crystal; space group; system; method; remark; result
PuRh3; Pm-3m, no. 221; biaxially strained by +3% in the (110) plane; HSE06; doubtful: the cells may be in different spin or electronic states, so their differences needn't come from the stated change; "density of states within about 0.2 eV of the Fermi level 1.014 states/eV per atom; mean Fermi velocity 3.335 10⁵ m/s"
HfMn2As2; I4/mmm; -1% biaxial strain in the (110) plane; r²SCAN; -; "density of states within about 0.2 eV of the Fermi level 0.710 states/eV per atom; energy relative to the unstrained cell 2.075 meV/atom; mean in-plane stress, positive in tension -2.425 GPa"
AgMg3Nb6; Amm2, no. 38; -; HSEsol+SOC; -; density of states within about 0.2 eV of the Fermi level 0.577 states/eV per atom
Nb3W3Ga2; R32; +1.5% biaxial strain in the (11-20) plane, other dimensions held; r²SCAN; -; density of states within about 0.2 eV of the Fermi level 0.982 states/eV per atom
CZr2; P-3m1, no. 164; constrained to the Ti2C lattice; HSE06; -; "density of states within about 0.2 eV of the Fermi level 0.476 states/eV per atom; mean Fermi velocity 4.100 10⁵ m/s"
Cd3LaZr2; P4/mmm, no. 123; constrained to the Mg3LaZr2 lattice; LDA; -; density of states within about 0.2 eV of the Fermi level 1.073 states/eV per atom
CFeSi; C2/m, no. 12; -; r²SCAN; not the ground state; "density of states within about 0.2 eV of the Fermi level 0.282 states/eV per atom; spin polarisation near the Fermi level 23.60 %; largest spin moment on one atom 0.756 μB"
MoRh5RuTa; Pmm2, no. 25; constrained to the TaMoRuCo5 lattice; r²SCAN-L; -; density of states within about 0.2 eV of the Fermi level 0.459 states/eV per atom